amorphous InGaZnO4 of low density (5.53 g/cm³), O atom (bonded to 1 In, 1 Ga and 1 Zn; 2.44 Å from the defect) at an O vacancy holding one H (charge -1; as H on metal; the missing O was bonded to 1 Ga and 2 Zn; nearest metals Ga at 1.6 Å, Zn at 2.4 Å, Zn at 2.8 Å, Zn at 3.3 Å and Ga at 3.3 Å); r²SCAN (remark: not checked against measurements; a learned potential made the glass; metals trap two of the electrons, and in HSE06 such forms are almost never as stable as charge +1; without the cell's charged background, about 0.2 eV higher per unit of positive charge; with the core hole its sign may differ); initial-state chemical shift of the O 1s binding energy from its mean in the defect-free film -0.14 eV; initial-state contribution to the O 1s binding energy shift, referenced to the same atom with no defect present -0.10 eV